compound  case  method  shortest H–Ni bond length between adsorbate and surface [Å]  shortest H–Al bond length between adsorbate and surface [Å]
atomic H adsorbed on Al/Ni-terminated NiAl(110) precovered with 0.6 Ni(Cp) per nm²  1.64 nm² cell  rev-vdW-DF2  1.70  1.98